- trigonal Ni2AuIn2 (No. 156), Cd_{Au} (6-fold site), 1 of 6 replaced: r²SCAN+SOC substitution energy -0.14 eV
- monoclinic Ge4Si3 (No. 8), C_{Ge} (site 6 of 8), 1 of 24 replaced: HSE06 calculated widest gap near the Fermi level 1.039 eV, calculated gap between filled and empty levels 1.039 eV
- rhombohedral Y2Pt6P (No. 166): PBEsol bulk modulus 195 GPa
- monoclinic CoCrP2 (No. 11), Fe_{Co}, with 12.5% iron: PBEsol density of states within about 0.4 eV of the Fermi level 0.681 states/eV per atom
- LiCaAs (P4/nmm), (001) surface, 13.7 Å film: HISS calculated smallest direct gap 1.689 eV
- orthorhombic GeSSe (No. 25), 2D sheet, 3 monolayers: HISS (remark: doubtful) ionization energy 4.67 eV
- monoclinic Pd5Au (No. 12): PET-OMat-S (machine-learned potential) volume 15.7 Å³/atom
- orthorhombic Sc4GeTe3 (No. 65), Br_{Te} (site 2 of 2), 1 of 12 replaced: HSE06 (remark: doubtful: it includes the strain energy of another functional's geometry) substitution energy 0.81 eV